According to DFT (r2SCAN), the (201) Ta3O8 surface in Pmma, no. 51 has a surface energy σ of 0.65 J m-2.

At the DFT (r2SCAN) level, the (110) Rh4Mn surface in I4/m, no. 87 shows a surface energy σ of 2.51 J m-2.

At the DFT (r2SCAN) level, the (113) Pb3TlY2 surface in Amm2, no. 38 shows a surface energy σ of 0.64 J m-2.

According to DFT (r2SCAN), the (001) surface of Ca2CrNbO6 in P21/c has a surface energy σ of 1.42 J m-2.

According to DFT (r2SCAN), the (10-11) surface of Ti2SiN in P63/mmc has a surface energy σ of 1.93 J m-2.

According to DFT (r2SCAN), the (001) LaAsO3 surface in P21/m, no. 11 has a surface energy σ of 0.58 J m-2.

At the DFT (r2SCAN) level, the (001) Ir2Ta2Sr surface in I4/mmm, no. 139 shows a surface energy σ of 1.30 J m-2.

At the DFT (r2SCAN) level, the (011) surface of K2MnO4 in Pnma shows a surface energy σ of 0.34 J m-2.

At the DFT (r2SCAN) level, the (101) L10 IrV surface in P4/mmm, no. 123 shows a surface energy σ of 2.44 J m-2.

According to DFT (r2SCAN), the (111) TcW18Zn17N36 surface in Cm, no. 8 (remark: perhaps lowered by a distortion) has a surface energy σ of 2.07 J m-2.

According to DFT (r2SCAN), the (311) GaCuTi2 surface in P4/mmm, no. 123 has a surface energy σ of 1.97 J m-2.

According to DFT (r2SCAN), the (10-12) surface of Nb2CP in P63/mmc has a surface energy σ of 2.17 J m-2.

According to DFT (r2SCAN), the (112) Be2MnSi surface in I-4m2, no. 119 has a surface energy σ of 1.99 J m-2.

At the r2SCAN+rVV10 level, the (111) Zr3Mg3N surface in Fd-3m, no. 227 shows a surface energy σ of 1.37 J m-2.

At the DFT (r2SCAN) level, the (100) Cu4BaS4 surface in I4/m, no. 87 shows a surface energy σ of 0.48 J m-2.

According to r2SCAN+rVV10, the (103) surface of TlBC4N4 in I41/a has a surface energy σ of 0.24 J m-2.

At the DFT (r2SCAN) level, the (001) Co4Mn3Ge surface in I4/mmm, no. 139 shows a surface energy σ of 2.00 J m-2.

According to r2SCAN+rVV10, the (001) Bi3TeSe6 surface in P21/m, no. 11 has a surface energy σ of 0.26 J m-2.

At the DFT (r2SCAN) level, the (102) surface of Cu3BS4 in I-42m shows a surface energy σ of 0.53 J m-2.

According to DFT (PBEsol), the (20-21) Fe2P-type Pd2Ge surface has a surface energy σ of 1.48 J m-2.

According to DFT (r2SCAN), the (021) Zn15CdSi8O40 surface in P1, no. 1 has a surface energy σ of 0.70 J m-2.

At the DFT (PBEsol) level, the (100) orthorhombic Ni4B3 surface (no spin) shows a surface energy σ of 2.69 J m-2.

At the DFT (r2SCAN) level, the (100) MgSr2TeO6 surface in C2/m, no. 12 (remark: may be polar) shows a surface energy σ of 1.42 J m-2.

At the DFT (r2SCAN) level, the (100) orthorhombic strontium zirconate surface in Pnma, no. 62 shows a surface energy σ of 1.33 J m-2.

At the DFT (r2SCAN) level, the (01-1) Nb8AuLi3O22 surface in P1, no. 1 shows a surface energy σ of 0.75 J m-2.

At the DFT (r2SCAN) level, the (11-20) Cu10MgY surface in R3m, no. 160 shows a surface energy σ of 1.50 J m-2.

At the DFT (r2SCAN) level, the (11-20) ZnMg2BN3 surface in P63/mmc, no. 194 shows a surface energy σ of 1.22 J m-2.

According to DFT (r2SCAN), the (001) Ni4LaSb3O12 surface in P1, no. 1 (remark: may be polar) has a surface energy σ of 1.08 J m-2.

According to DFT (r2SCAN), the (10-10) SnSc2C MAX phase surface has a surface energy σ of 1.17 J m-2.

According to DFT (r2SCAN), the (010) MoTaB surface in Cmcm, no. 63 has a surface energy σ of 3.84 J m-2.

According to r2SCAN+rVV10, the (101) TiPb18GeO22 surface in I4, no. 79 has a surface energy σ of 0.57 J m-2.

According to r2SCAN+rVV10, the (01-1) surface of Hf7ZrO16 in P1 has a surface energy σ of 1.67 J m-2.